DFT results

Ti2W (P2_1/m), (010) slab, film thickness 11.2 Å / r²SCAN+SOC / DOS near EF (about ±0.2 eV): 1.210 states/eV per atom
B2 VRu (Pm-3m), (110) surface, 16.8 Å film / BLYP / DOS near EF (about ±0.2 eV): 1.508 states/eV per atom
BaPtZn3 (Cmc2_1), (110) slab, film thickness 8.1 Å / DFT-r2SCAN (remark: doubtful) / DOS near EF (about ±0.2 eV): 0.318 states/eV per atom
Ag3Zn4Al4 (P-1), (100) surface, 4.7 Å film / vdW-DF-cx / DOS near EF (about ±0.2 eV): 0.367 states/eV per atom
BGa4P4Sb (R3m) / DFT (LDA) / DOS near EF (about ±0.2 eV): 0.103 states/eV per atom
Co8Ir (I4/mmm) / DFT-PBEsol / DOS near EF (about ±0.2 eV): 1.281 states/eV per atom / near-EF spin polarization: -46.95 % / Hill shear modulus: 121.2 GPa / Young's modulus (Voigt–Reuss–Hill average): 311.1 GPa / elastic tensor component C11: 435.2 GPa / elastic tensor component C12: 91.68 GPa
Cu4Si2Y3 (C2/m) / DFT-PBEsol / DOS near EF (about ±0.2 eV): 0.432 states/eV per atom / Hill shear modulus: 49.49 GPa / Young's modulus (Voigt–Reuss–Hill average): 127.0 GPa / ν_VRH: 0.283 / longitudinal wave velocity of the polycrystalline aggregate: 5.246 km s⁻¹ / polycrystalline shear wave velocity: 2.885 km s⁻¹
AlB2-type MgB2 (P6/mmm), (10-11) surface, 6.3 Å film / DFT-HSE06 / DOS near EF (about ±0.2 eV): 0.283 states/eV per atom
C2Hf3Sn2Zr (P3m1), (11-20) slab, film thickness 6.6 Å / DFT-HSE06 / DOS near EF (about ±0.2 eV): 0.399 states/eV per atom
CuIr2O6 (P4_2/mnm), (100) slab, film thickness 4.5 Å / DFT-HSE06 / DOS near EF (about ±0.2 eV): 0.252 states/eV per atom
CoRu4Ta2Ti3 (P4mm), (110) slab, film thickness 8.6 Å / DFT-r2SCAN / DOS near EF (about ±0.2 eV): 0.668 states/eV per atom
AtBa2N2 (C2/c) / HISS / DOS near EF (about ±0.2 eV): 0.155 states/eV per atom
Al2AuTi3 (Cmmm), (100) slab, film thickness 7.8 Å / DFT-HSE06 / DOS near EF (about ±0.2 eV): 0.633 states/eV per atom
NbSiSe (P4/nmm), sheet, 2 layers / HISS+SOC / DOS near EF (about ±0.2 eV): 0.284 states/eV per atom
Ag2In3 (P4/mbm), (100) surface, 3.7 Å film / vdW-DF-cx (remark: doubtful) / DOS near EF (about ±0.2 eV): 0.431 states/eV per atom
Cd4FeOSe4 (I-4) / DFT-r2SCAN (remark: doubtful) / DOS near EF (about ±0.2 eV): 0.147 states/eV per atom
AgPd2Zn6 (P-62m) / DFT-r2SCAN / DOS near EF (about ±0.2 eV): 0.277 states/eV per atom
AuCu (Pm-3m), (110) surface, 6.5 Å film / DFT (LDA) (remark: doubtful) / DOS near EF (about ±0.2 eV): 0.311 states/eV per atom
HfSbY (P4/nmm), (001) slab, film thickness 8.1 Å / r²SCAN+rVV10 (remark: doubtful) / DOS near EF (about ±0.2 eV): 0.673 states/eV per atom
BaGa2IrPt (P4/nmm), (100) slab, film thickness 8.7 Å / r²SCAN+SOC / DOS near EF (about ±0.2 eV): 0.466 states/eV per atom
AlAu2 (Pnma), (100) slab, film thickness 10.2 Å / DFT-PBEsol (remark: doubtful) / DOS near EF (about ±0.2 eV): 0.343 states/eV per atom
MnSe4Sn (C2/m) / DFT (LDA) / DOS near EF (about ±0.2 eV): 0.369 states/eV per atom / near-EF spin polarization: -14.92 % / largest local magnetic moment (spin contribution): 2.676 μ_B
Ta3W2C5 (Immm), (010) surface, 6.6 Å film / r²SCAN+D3(BJ) / DOS near EF (about ±0.2 eV): 0.520 states/eV per atom
HfNbNiSi2 (C2/m) / r²SCAN+rVV10 / DOS near EF (about ±0.2 eV): 0.475 states/eV per atom